Calculated properties

Within r2SCAN, VTiGe [I4/mmm] is found to have a maximum atomic magnetic moment μ_max of 0.75 μB, a saturation magnetic polarisation Js of 0.00 T, an absolute spin polarisation at the Fermi level of 0.00 % and an energy change from FM to the most stable non-FM ordering of -9 meV per magnetic atom. PdAl4F15 [P-1] was studied in r2SCAN (remark: the magnetic order is undecided), where its maximum atomic magnetic moment μ_max equals 0.64 μB, its saturation magnetic polarisation Js equals 0.05 T and its energy change from FM to the most stable non-FM ordering equals 0.0 meV per magnetic atom. AgMo3O10 [P2/c] was studied in HSE06, where its maximum atomic magnetic moment μ_max equals 0.55 μB and its saturation magnetic polarisation Js equals 0.06 T. Within r2SCAN+rVV10, VAl2S4 [P-3m1] is found to have a maximum atomic magnetic moment μ_max of 2.28 μB, a saturation magnetic polarisation Js of 0.00 T and an energy change from FM to the most stable non-FM ordering of -112 meV per magnetic atom. Within r2SCAN+rVV10, Zn15RhTe16 [I-42m] is found to have a maximum atomic magnetic moment μ_max of 0.50 μB and a saturation magnetic polarisation Js of 0.01 T. Ag10RuP4O16F [C2] was studied in r2SCANh (remark: the magnetic order is undecided), where its maximum atomic magnetic moment μ_max equals 1.79 μB and its saturation magnetic polarisation Js equals 0.08 T. La7Mo8O24 [P1] was studied in r2SCAN+U, where its maximum atomic magnetic moment μ_max equals 1.70 μB, its saturation magnetic polarisation Js equals 0.07 T and its energy change from FM to the most stable non-FM ordering equals -78 meV per magnetic atom. Sn6Ga9Ti20 [P63/mcm] was studied in r2SCAN, where its maximum atomic magnetic moment μ_max equals 0.59 μB, its saturation magnetic polarisation Js equals 0.00 T, its absolute spin polarisation at the Fermi level equals 0.00 % and its energy change from FM to the most stable non-FM ordering equals -9 meV per magnetic atom.